Calculated properties

B2 CuSc (space group Pm-3m) by DFT (PBEsol) -> incompressibility 101 GPa
AlBN2 (space group P-4m2) by DFT (PBEsol) -> incompressibility 268 GPa
MgAgAs-type AuScSn by PET-OMAD-S (machine-learned potential) -> incompressibility 94 GPa
w-boron nitride (space group P6₃mc, hexagonal), at p = 5 GPa by DFT (PBEsol) -> incompressibility 404 GPa; vs measured: BN (wurtzite, P63mc) at ambient pressure: bulk modulus = 400 GPa (300 K)
tetragonal AlAs₂Ga₂N (space group I4̄m2, tetragonal) by DFT (PBEsol) -> incompressibility 91 GPa
cubic AgCd (space group Pm3̄m, cubic) by PET-OMAD-S (machine-learned potential) -> incompressibility 90 GPa
α-lithium antimonide by DFT (PBEsol) -> incompressibility 30 GPa
cubic ordered Cs₀.₇₅K₀.₂₅I (space group Pm3̄m, cubic) by PET-OMAD-S (machine-learned potential) -> incompressibility 9 GPa